Al2 Cu1 Ni2 in I4/mmm, No. 139; DFT (PBE); electronic density of states near the Fermi level (within about 0.2 eV): 0.416 states/eV per atom
hcp Rh, +0.8% axial strain in the [112̄0] direction; SCAN; electronic density of states near the Fermi level (within about 0.2 eV): 1.651 states/eV per atom
Al6 Ni1 Pt3 in P3m1, No. 156; DFT (PBEsol); electronic density of states near the Fermi level (within about 0.2 eV): 0.192 states/eV per atom
SiGe in Amm2; PET-MAD-S 1.6 (machine-learned potential); volume: 21.4 Å³/atom